We ran HSE06 on Co5PdNi6(010) [Cmmm] (d_slab = 15.7 Å) and found that its magnetic moment per atom is 1.3 μB/atom.
We ran PBEsol on NdNiSb2 [P4/nmm] and found that its magnetic moment per atom is 0.8 μB/atom.
When Mn2Co3Al(010) [Cmmm] (d_slab = 5.9 Å) is calculated with r2SCAN, the magnetic moment per atom is 1.9 μB/atom.
We ran mBEEF on Pt5Ni4(001) [C2/m] (d_slab = 7.6 Å) and found that its magnetic moment per atom is 0.6 μB/atom.
When the (010) surface of Ti5CrN6 [C2/m] (8.9 Å film) is calculated with r2SCAN (remark: not the ground state), the magnetic moment per atom is 0.1 μB/atom.
When the (100) surface of Sr2Cu2CoO2S2 [I4/mmm] (5.7 Å film) is calculated with r2SCAN, the magnetic moment per atom is 0.3 μB/atom.
We ran PBEsol+SOC on FeCuO3 [R-3] (remark: not the ground state) and found that its magnetic moment per atom is 0.6 μB/atom.
When VSn2TaTe8 [P2/m] is calculated with vdW-DF-cx, the magnetic moment per atom is 0.1 μB/atom.
We ran r2SCAN on a film with its surfaces parallel to the (001) planes of VSiO3 (about 10 Å thick, orientation given in the ordered crystal's axes, with sulfur in place of the outermost oxygen) and found that its magnetic moment per atom is 0.6 μB/atom.
When Mn2ZrWO8(100) [Cmmm] (d_slab = 9.7 Å) is calculated with HSE06 (remark: not the ground state), the magnetic moment per atom is 0.7 μB/atom.
We ran AM05 on Ni10HgAu [C2/m] and found that its magnetic moment per atom is 0.4 μB/atom.
When a film with its surfaces parallel to the (110) planes of TiW2Mn (t ≈ 9 Å, outermost Ti atoms replaced with Zr) is calculated with PBEsol (remark: doubtful), the magnetic moment per atom is 0.2 μB/atom.
We ran PBEsol on GdPdTl(10-10) [P-62m] (d_slab = 13.3 Å) and found that its magnetic moment per atom is 2.4 μB/atom.
We ran MS0 on ZrFeSb(11-20) [P63mc] (d_slab = 8.6 Å) and found that its magnetic moment per atom is 0.7 μB/atom.
We ran HSE06 on a (11-20) film of La2PdCuO6 (about 8 Å thick) and found that its magnetic moment per atom is 0.1 μB/atom.
We ran r2SCAN on TiAg2Al [P4/mmm] and found that its magnetic moment per atom is 0.3 μB/atom.
We ran PBEsol+SOC on dicesium plutonyl tetrachloride(001) [C2/m] (d_slab = 5.9 Å) (remark: doubtful: differences from other cells or methods may come from unequal k-meshes, smearings or other settings) and found that its magnetic moment per atom is 0.2 μB/atom.
When the (100) surface of Rb2VCl3F [Immm] (10.5 Å film) is calculated with HISS (remark: not the ground state), the magnetic moment per atom is 0.4 μB/atom.
When the (100) surface of PtNi3 [I4/mmm] (7.2 Å film) is calculated with optB88-vdW, the magnetic moment per atom is 0.6 μB/atom.
When a film with its surfaces parallel to the (110) planes of Fe4PtNi (about 8 Å thick, orientation given in the ordered crystal's axes, with ruthenium in place of the outermost iron) is calculated with WC, the magnetic moment per atom is 0.9 μB/atom.
We ran r2SCAN on the (11-20) surface of Co3CuAl2 [P3m1] (6.5 Å film) and found that its magnetic moment per atom is 0.9 μB/atom.
We ran HSE06 on FeCo3(11-20) [R-3m] (d_slab = 4.9 Å) and found that its magnetic moment per atom is 2.3 μB/atom.
We ran r2SCAN on Mo4ReS9Te [Cm] and found that its magnetic moment per atom is 0.0 μB/atom.
We ran HSEsol on Pb2HfRuO6(100) [I4/m] (d_slab = 11.3 Å) and found that its magnetic moment per atom is 0.2 μB/atom.